First-principles data

When AuAgMn [#107] is calculated with r2SCAN, the Fermi-level density of states g(E_F) in the presence of SOC is 0.33 per eV per atom.